Calculations on a neutral aluminum monovacancy (next to 6 Al, 4 Ni and 4 Pt) in Pt2Ni3CuAl6 (space group Amm2, #38) (relative to the pure elements, supercell of 24 atoms) with HSE06 (remark: doubtful: it includes the strain energy of another functional's geometry) yield a ΔEf of 2.1 eV.
With r2SCAN, we obtain for a neutral hafnium-on-zirconium antisite in ordered Hf0.75Zr0.25P (space group P3m1, #156) (relative to the pure elements, supercell of 32 atoms) a ΔEf of 0.3 eV.